First-principles data

According to PBEsol, SiO2 (space group Fddd) has a unit-cell parameter a of 4.738 Å, a lattice parameter b of 9.483 Å and a cell parameter along the c axis of 14.80 Å. At the PBEsol level, HfN2Ta (space group P-6m2) shows a unit-cell parameter a of 3.017 Å, a cell parameter along the c axis of 5.508 Å, a density of 14.82 g cm⁻³, an average distance from each atom to its closest neighbor of 2.207 Å and a minimum nearest-neighbour distance of 2.193 Å. At the PBEsol level, NbO4Ti (space group Cmmm) shows a unit-cell parameter a of 6.621 Å, a lattice parameter b of 6.755 Å, a cell parameter along the c axis of 2.956 Å, a density of 5.144 g cm⁻³, an average distance from each atom to its closest neighbor of 1.982 Å and a minimum nearest-neighbour distance of 1.970 Å. According to PBE, N-site As (site 4 of 6) in AlIn5N6 (space group P3m1) (on 1 of 24 sublattice sites) has a unit-cell parameter a of 3.531 Å, a cell parameter along the c axis of 17.33 Å, an average distance from the impurity site to the 4 nearest atoms of 2.486 Å and a volumetric strain based on volume per atom of 2.807 %.